Simulation summary

[r2SCAN+rVV10] Rb2HgSiTe4 (I-42m, No. 121): theoretical direct gap Eg,dir with spin-orbit coupling included = 1.18 eV
[r2SCAN meta-GGA] Ba2Cu2TeSF2 (P4mm): theoretical direct gap Eg,dir with spin-orbit coupling included = 1.45 eV
[r2SCAN+rVV10] RbAgAl2I8 (P-3, No. 147): theoretical direct gap Eg,dir with spin-orbit coupling included = 2.97 eV
[r2SCAN+rVV10] CsK2Au3Bi2 (R-3m, No. 166): theoretical direct gap Eg,dir with spin-orbit coupling included = 0.72 eV
[r2SCAN+rVV10] Ba4As2Te (I4_1/amd, No. 141): theoretical direct gap Eg,dir with spin-orbit coupling included = 0.94 eV
[r2SCAN+rVV10] C10H9Br4N3Pt (P2_1/m, No. 11): theoretical direct gap Eg,dir with spin-orbit coupling included = 1.29 eV
[r2SCAN+rVV10] MgSnGe2Cl8 (P-1, No. 2): theoretical direct gap Eg,dir with spin-orbit coupling included = 3.21 eV
[r2SCAN meta-GGA] SrYAuS3 (P21/m): theoretical direct gap Eg,dir with spin-orbit coupling included = 0.28 eV
[r2SCAN+rVV10] LaI2Cl (Cmcm, No. 63): theoretical direct gap Eg,dir with spin-orbit coupling included = 2.76 eV
[r2SCAN+rVV10] KGaI4 (P21/c): theoretical direct gap Eg,dir with spin-orbit coupling included = 2.82 eV
[r2SCAN+rVV10] Ba3Sn2S7 (P21/c): theoretical direct gap Eg,dir with spin-orbit coupling included = 2.70 eV
[r2SCAN+rVV10] Rb2K2HgSb2 (R-3m, No. 166): theoretical direct gap Eg,dir with spin-orbit coupling included = 1.11 eV
[r2SCAN+rVV10] C12H8Cl2O9Pb2S2 (P-1, No. 2): theoretical direct gap Eg,dir with spin-orbit coupling included = 3.10 eV
[r2SCAN+rVV10] TlPCl3 (P-1, No. 2): theoretical direct gap Eg,dir with spin-orbit coupling included = 1.49 eV
[r2SCAN+rVV10] C16H11N4O3Re (P-1, No. 2): theoretical direct gap Eg,dir with spin-orbit coupling included = 1.94 eV
[r2SCAN meta-GGA] NaUVO6 (P21/c): theoretical direct gap Eg,dir with spin-orbit coupling included = 2.03 eV